Calculated properties

ωB97M-V//ωB97X-D3(BJ) gives electron-impact cracking of SiCl(OSiH₃) gas to Si(OSiH₃)⁺ + Cl + 2e⁻ (remark: not checked against measurements) a thermodynamic threshold energy at 0 K of 10.82 eV.

PBE0-D3(BJ)//ωB97X-D3(BJ) gives the gas-phase dissociative ionization e⁻ + RhCp(CO)(SMe2) → RhCp(CO) + Me2S⁺ + 2 e⁻ (remark: not checked against measurements; a ground state's spin is unsure) a thermodynamic threshold energy at 0 K of 10.25 eV.

r²SCAN-D4//ωB97X-D3(BJ) gives the gas-phase dissociative electron attachment e⁻ + SiMeF → SiF⁻ + CH3 (remark: not checked against measurements) a thermodynamic threshold energy at 0 K of 1.97 eV.

r²SCAN-D4//ωB97X-D3(BJ) predicts that the gas-phase dissociative ionization e⁻ + HfCp(NMe2)3 → Hf(NMe2)3⁺ + Cp + 2 e⁻ (remark: not checked against measurements) has a thermodynamic threshold energy at 0 K of 9.37 eV.